First-principles data

rev-vdW-DF2 predicts that the reaction MoCp2Cl2* + Si(CH3)3* → MoCp2Cl* + SiCl(CH3)3* on Mo(110) (remark: the barrier may be far too high, as the path may not begin at the reactant's lowest pose) has a dTS(Mo-Cl), breaking bond of 4.59 Å, a Cl-Si bond length in the transition state (forming bond) of 3.46 Å, a magnitude of the imaginary vibrational wavenumber at the saddle point, slab kept rigid of 41 cm-1, a q_Bader(ads) at the TS of -1.34 e and a zero-point energy contribution to the forward activation barrier of 0.03 eV.